{"compound": "a 6-layer stack of WS2 in AbA BcB CaC BcB AbA BcB stacking", "system": "sites lettered from the bottom, anions in capitals", "method": "HSE06 on r2SCAN+rVV10 geometries", "remark": "not checked against measurements", "contribution of layer 6 from the bottom to the valence band maximum [%]": 2, "conduction band minimum at K relative to the top vacuum level [eV]": -3.850, "layer 1 contribution to the CBM (layers counted from the bottom) [%]": 0.00, "layer 2 contribution to the CBM (layers counted from the bottom) [%]": 0.00, "layer 3 contribution to the CBM (layers counted from the bottom) [%]": 0.00, "layer 4 contribution to the CBM (layers counted from the bottom) [%]": 0.00}